Computed values

[r2SCAN+rVV10] GaNiTe2 [I-42d, #122]: largest site-resolved magnetic moment = 0.37 Bohr magnetons, magnetization = 0.06 T, abs(P(EF)) = 26 %, FM stabilisation energy against the most favourable competing order = 5 meV per magnetic atom
[r2SCAN] CoMnGaCrN4 [Amm2]: formation energy per atom = -0.3 eV/atom
[r2SCAN+U] Mn3O6W [Ia-3, #206]: energy lowering from the most stable collinear to a spiral spin structure = 0.0 meV per magnetic atom, spin-spiral rotation angle per unit length = 0 ° per nm, angular deviation δθ from collinearity for the nearest twisted spin pair in the magnetic spiral = 0.00 °
[r2SCAN+U] ponomarevite (Cl10Cu4K4O): calculated Eg^dir = 1.63 eV
[r2SCAN] Li2MnPd3 [R-3m, #166]: modulus of elasticity in shear = 34 GPa, elastic modulus (E) = 91 GPa
[r2SCAN] Ta5B2As [I4/mcm]: net magnetic moment μ = 0.0 μ_B/atom
[HSE06] O6Ru2Te [P42/mnm, #136]: net magnetic moment μ = 0.0 μ_B/atom
[r2SCAN] Ca2InRu [Fm-3m, #225]: formation energy per atom = 0.0 eV/atom
[r2SCAN] CoNi [P-6m2, #187]: formation energy per atom = 0.0 eV/atom
[r2SCAN] Cu4InY [Cmmm, #65]: calculated energy band gap = 0.0 eV
[r2SCAN+rVV10] BiIn2Sb [Cmmm, #65], (010) slab (remark: perhaps lowered by a distortion): γ_surf = 0.4 J/m^2
[r2SCAN] AlNaTe2 [C2/m, #12], (20-1) slab: γ_surf = 0.1 J/m^2
[r2SCAN] Ac3BaMn4O12 [I4/mmm, #139]: largest site-resolved magnetic moment = 3.22 Bohr magnetons, magnetization = 0.71 T, abs(P(EF)) = 100 %, FM stabilisation energy against the most favourable competing order = 84 meV per magnetic atom
[r2SCAN] Fe6H [P4/nmm, #129]: calculated energy band gap = 0.0 eV
[r2SCAN] CoN2P [Fdd2, #43]: mean atomic volume = 9 Å3/atom
[PBEsol+DMFT at 600 K with U = 5.2 eV, paramagnetic] Mg2V3S5 [C2/c], u: 5.2, double counting: following, bands: pbesol, kelvin: 600: gap in the paramagnetic DMFT spectral function = 1.5 eV, largest screened local moment along one axis from paramagnetic DMFT = 2.92 Bohr magnetons, largest instantaneous local magnetic moment along one axis from DMFT = 3.05 Bohr magnetons
[r2SCAN+DMFT at 600 K, paramagnetic] OV [Pmmn, #59], double counting: following, bands: r2scan, kelvin: 600: DMFT band gap in the paramagnetic phase = 2.5 eV, largest screened local moment along one axis from paramagnetic DMFT = 2.86 Bohr magnetons, largest instantaneous local magnetic moment along one axis from DMFT = 2.94 Bohr magnetons
[r2SCAN] Ac2BaNi2O12PbRu2 [R-3, #148] (remark: the magnetic order is undecided): FM stabilisation energy against the most favourable competing order = -1 meV per magnetic atom
[r2SCAN] CoGe2Y [Cmcm, #63], (001) slab, non-spin-polarized: γ_surf = 1.2 J/m^2
[r2SCAN] Cu2PtSi [Pnma, #62]: mean atomic volume = 13 Å3/atom
[r2SCAN] AlTc2 [I4/mmm, #139]: formation energy per atom = -0.5 eV/atom
[r2SCAN+rVV10] CoTe5Ti2 [P-3m1, #164]: formation energy with respect to competing phases = 20 meV atom⁻¹
[r2SCAN+rVV10] Bi3O4 [P1, #1]: largest site-resolved magnetic moment = 0.11 Bohr magnetons, magnetization = 0.00 T, abs(P(EF)) = 51 %, FM stabilisation energy against the most favourable competing order = 10 meV per magnetic atom
[r2SCAN] InMnPt2 [I4/mmm, #139]: modulus of elasticity in shear = 68 GPa, elastic modulus (E) = 179 GPa
[r2SCAN] Li2NbO6Ru [R3, #146], (01-15) slab: γ_surf = 1.2 J/m^2
[r2SCAN+rVV10] Li5MgSbTe2 [P3m1, #156]: modulus of elasticity in shear = 23 GPa, elastic modulus (E) = 54 GPa
[r2SCAN] O4OsSc [P-421m, #113]: mean atomic volume = 11 Å3/atom
[r2SCAN+rVV10] AuCsKPb3RbSn [P21/m, #11], (210) slab: γ_surf = 0.3 J/m^2
[revTPSS] CoFe2NbScSi [Cmc21, #36]: formation energy per atom = -0.5 eV/atom
[r2SCAN+U linear response] Fe2O5P [I41md, #109], transition: Néel: mean-field Néel temperature T_N from linear-response theory = 725 K, Weiss temperature from linear-response exchange parameters = 302 K, spin-wave bandwidth (linear response) = 144 meV, magnon velocity from linear response = 11.8 km/s
[an optimally tuned hybrid (PBE-based)] Mg2O4Si [Pbam, #55]: calculated Eg,dir − Eg,fund (OT hybrid functional) = 0.00 eV, tuned amount of Fock exchange in the short range = 33.1 %, spread of the Wannier function used for tuning = 0.84 Å²
[r2SCAN+rVV10] Sb2Sn2Sr [R-3m, #166], (0001) slab: γ_surf = 0.3 J/m^2